First-principles data

Na5AlP2O8F2 (space group P-3) | HSE06 | computed direct gap Eg^dir 6.68 eV | computed energy gap including spin-orbit interaction 6.68 eV
MnRaO3 (space group P6_3/mmc) | HSE06 | computed bandgap energy 4.0 eV
Pd5ULi2 (space group I4/mmm) | r2SCAN | mean Bader basin volume V_Bader of Li 3.0 Å³ | mean Bader basin volume V_Bader of U 17.9 Å³ | mean Bader basin volume V_Bader of Pd 19.7 Å³
CrYC2 (space group P6_3/mmc) | r2SCAN | bulk modulus B 158 GPa